Simulation summary

| Formula | Symmetry | System | Theory | Remark | Result |
|---|---|---|---|---|---|
| alpha-Al2O3 | R-3c | C on Al's site next to C on O's site, charge -1, atom: C with 1 C at 1.32 Å and 2 O at 1.43 to 1.46 Å, part of the defect | r2SCAN meta-GGA | - | ground-state q_Bader(C) 0.58 e |
| TMS-functionalized α-cristobalite SiO₂(101) with 2.4 O-TMS and 2.4 OH per nm² | - | surface C atom (bonded to 3 H, and to B of the adsorbate; 1.1 Å below the adsorbate-free surface's top heavy atom) beside reacted BCl3 (split into CH3BCl2 (with CH3 from the slab, with no bond to the surface) and Cl (on Si)), at a coverage of 0.61/nm² | r²SCAN on r²SCAN+rVV10 geometries | one of several forms of this termination; other products may be lower | Bader atomic charge q(C) in the electronic ground state -0.75 e; net Bader charge of the core-ionized carbon atom, core-hole charge included -1.45 e |
| a-HfO₂ (6.7 OH/nm²) | - | C atom (bonded to H and 2 N; C-N 1.33 to 1.34 Å) of intact adsorbed 1,2,4-triazole, at a coverage of 0.84/nm² | r²SCAN on r²SCAN+rVV10 geometries | one small patch, and a learned potential made the glass; less sure, as electrons probably drifted into a level that the hole pulls down | net Bader charge of the core-ionized carbon atom, core-hole charge included -0.21 e; extra electrons in the adsorbate's Bader volumes with the core hole relative to the ground state (overestimate of charge transfer) 0.17 |
| O(2×2)/Ru(0001) surface with hcp-site O at 1/4 ML coverage | - | C atom (in CF; bonded to F, and to 3 Ru of the surface) of reacted CF2 (split into CF (on Ru) and F (on Ru)), at a coverage of 0.99/nm² | r²SCAN on r²SCAN+rVV10 geometries | other products may be lower | Bader atomic charge q(C) in the electronic ground state 0.28 e; net Bader charge of the core-ionized carbon atom, core-hole charge included -0.24 e; extra electrons in the adsorbate's Bader volumes with the core hole relative to the ground state (overestimate of charge transfer) 1.24 |
| bare TiN (100) substrate | - | C atom (in CHO2; bonded to H and 2 O) of reacted HCOOH (split into CHO2 (on Ti) and H (on N)), at a coverage of 0.86/nm² | r²SCAN on r²SCAN+rVV10 geometries | other products may be lower | Bader atomic charge q(C) in the electronic ground state 1.65 e; net Bader charge of the core-ionized carbon atom, core-hole charge included 0.34 e; extra electrons in the adsorbate's Bader volumes with the core hole relative to the ground state (overestimate of charge transfer) 1.00 |
| CoSi₂(111) (bare, Si-Co-Si termination) | - | C atom (in C4CoO4; bonded to O and Co, and to Co of the surface) of reacted Co2(CO)8 (split into 2 × C4CoO4 (on Co and Si)), at a coverage of 0.91/nm² | r²SCAN on r²SCAN+rVV10 geometries | other products may be lower | Bader atomic charge q(C) in the electronic ground state 0.71 e; net Bader charge of the core-ionized carbon atom, core-hole charge included 0.00 e; extra electrons in the adsorbate's Bader volumes with the core hole relative to the ground state (overestimate of charge transfer) 1.03 |
| gaseous bis(1-dimethylamino-2-methyl-2-propoxo)tin (Sn(dmamp)2) | - | C atom (bonded to 3 H and C; one of 4 alike), in the isolated-molecule limit | r²SCAN on r²SCAN+rVV10 geometries | - | Bader atomic charge q(C) in the electronic ground state 0.03 e; net Bader charge of the core-ionized carbon atom, core-hole charge included -1.07 e; range (max − min) of C 1s shifts over like atoms in the initial-state approximation 0.30 eV |
| bare Mo(110) | - | C atom (in C6H5S; bonded to H and 2 C, and to Mo of the surface; C-C 1.43 to 1.44 Å, C-surface Mo 2.55 Å; one of 2 alike) of reacted PhSH (split into C6H5S (on Mo) and H (on Mo)), coverage 0.89 per nm² | r²SCAN on r²SCAN+rVV10 geometries | other products may be lower | Bader atomic charge q(C) in the electronic ground state -0.18 e; net Bader charge of the core-ionized carbon atom, core-hole charge included -1.25 e; extra electrons in the adsorbate's Bader volumes with the core hole relative to the ground state (overestimate of charge transfer) 0.85; range (max − min) of C 1s shifts over like atoms in the initial-state approximation 0.05 eV |
| bare W(110) | - | C atom (bonded to H and 2 O, and to W of the surface) of intact adsorbed HCOOH, coverage 0.88 per nm² | r²SCAN on r²SCAN+rVV10 geometries | - | Bader atomic charge q(C) in the electronic ground state 0.58 e; net Bader charge of the core-ionized carbon atom, core-hole charge included -0.15 e; extra electrons in the adsorbate's Bader volumes with the core hole relative to the ground state (overestimate of charge transfer) 0.67 |
| β-Si₃N₄(0001) surface with 6.0 NH₂ and 6.0 NH groups per nm² | - | C atom (bonded to H and 2 C) of intact adsorbed hexafluoroacetylacetone (enol), at a coverage of 0.67/nm² | r²SCAN on r²SCAN+rVV10 geometries | at best metastable, as a reacted form is lower | Bader atomic charge q(C) in the electronic ground state -0.06 e; net Bader charge of the core-ionized carbon atom, core-hole charge included -1.22 e; extra electrons in the adsorbate's Bader volumes with the core hole relative to the ground state (overestimate of charge transfer) 0.18 |
| F–Si(100)(2×1) with one Si–F bond per dimer atom | - | C atom (in CH3; bonded to 3 H, and to Si of the surface) of reacted InMe3 (split into C2H6FIn (with F from the slab, with no bond to the surface) and CH3 (on Si)), at a coverage of 0.85/nm² | r²SCAN on r²SCAN+rVV10 geometries | other products may be lower | Bader atomic charge q(C) in the electronic ground state -0.67 e; net Bader charge of the core-ionized carbon atom, core-hole charge included -1.41 e; extra electrons in the adsorbate's Bader volumes with the core hole relative to the ground state (overestimate of charge transfer) 0.29 |
| gaseous N,N'-diisopropylacetamidine (HiPr-amd) | - | C atom (bonded to 2 N and C), in the isolated-molecule limit | r²SCAN on r²SCAN+rVV10 geometries | - | Bader atomic charge q(C) in the electronic ground state 1.25 e; net Bader charge of the core-ionized carbon atom, core-hole charge included -0.18 e |